[r2SCAN] Sn2Mn (space group I4/mcm), Y_Sn center, 1 in 16 (remark: doubtful): energy of substitution = -1.47 eV
[r2SCAN] KCNS (space group Pbcm), (010) slab, 6.6 Å film: mean nearest-neighbour distance = 1.688 Å, z_max − z_min of the slab's atomic positions = 5.576 Å, shortest interatomic distance d_min = 1.179 Å
[r2SCAN] YbCuSb2 (space group P4/nmm), (101) surface, 11.7 Å film: WF = 4.65 eV
[r2SCAN] rhombohedral GeTe, Fe_Ge center, 3.7% Fe (remark: doubtful: the moment doesn't fit the electron count, so bands are partly filled on this k-mesh): total spin magnetic moment of the cell = 3.567 μB, largest atomic spin magnetic moment = 3.306 μB
[PBEsol+D3] CdHg3SeSTe2 (space group Pm) (remark: doubtful: it includes the strain energy of another functional's geometry): alloy formation enthalpy from the R3m parent compounds Hg3CdSe2Te2 and Hg3CdS2Te2 = -0.453 meV atom⁻¹
[r2SCAN] Mo6NbTa5 (space group Immm), Nb_Ta^{×} center (site 2 of 3), 24-atom cell: DOS near EF (about ±0.4 eV) = 0.731 states/eV per atom
[SG4] Be4CdZn3Te8 (space group P3m1): shear modulus (VRH average) = 26.56 GPa, VRH-averaged elastic modulus E = 68.23 GPa, C11 = 87.48 GPa, C12 = 34.82 GPa
[rVV10] BaSbSe2F (space group P2_1/c), two-dimensional crystal, 1 layer: ionization potential = 5.72 eV
[HSE03] CdInPS (space group R3m), (11-20) surface, 6.2 Å film: electron affinity = 3.89 eV
[PET-OMat-S (machine-learned potential)] CoV11 (space group Immm): average volume per atom = 13.1 Å³/atom
[PET-OMat-S (machine-learned potential)] Co3InAu2Ni10 (space group Pmmm): ΔHf = 0.10 eV/atom
[r2SCAN] La3GeSe2 (space group Immm), Se_i^{×} center, 30-atom cell: DOS near EF (about ±0.4 eV) = 0.335 states/eV per atom
[AM05] Nb2Ni3Si (space group R-3m), neutral Nb vacancy, 24-atom cell: DOS near EF (about ±0.4 eV) = 1.030 states/eV per atom
[r2SCAN+rVV10] MgVO3 (space group Cmcm): largest atomic spin magnetic moment = 0.778 μB
[r2SCAN+SOC] Zn3HgS3Te (space group P3m1), (11-20) slab, 8.0 Å film (remark: doubtful: it includes the strain energy of another functional's geometry): γ_surf = 0.22 J/m2
[BEEF-vdW] Ga2Zn2AuMg11 (space group P1), far pair: DOS near EF (about ±0.4 eV) = 0.376 states/eV per atom